Simulation summary

WTeMoO9 (P3m1, trigonal), under +3% shear between [0001] and [1-100]; PBEsol; theoretical E_gap: 1.4 eV
BTaC2 (R3m, rhombohedral); r2SCAN; theoretical minimum direct energy gap: 0.504 eV